First-principles data

Task: estimate the rVV10 result for GeH3Cl (Cmc21) (+1% biaxial strain in the (001) plane).
Answer: energy difference ΔE with respect to the unstrained lattice 0.153 meV/atom and mean in-plane stress σ∥ (positive = tensile) 0.155 GPa

Q: What does r2SCAN+D3(BJ) give for CO2-III ((010)-plane biaxial strain: +0.75%)?
A: The energy difference ΔE with respect to the unstrained lattice is 0.090 meV/atom and the mean in-plane stress σ∥ (positive = tensile) is 0.135 GPa.

Q: What does LDA give for KCNS (Pbcm, no. 57) (under uniaxial strain of +3% in the [100] direction, other dimensions fixed)?
A: The energy difference ΔE with respect to the unstrained lattice is 2.317 meV/atom and the uniaxial tensile stress (negative in compression) is 1.283 GPa.

Q: What does GGA-PBEsol give for HfSiO4 (Cmmm) (+2.4% biaxial strain in the (010) plane) (remark: doubtful: two programs disagree under PBEsol)?
A: The energy difference ΔE with respect to the unstrained lattice is 25.88 meV/atom.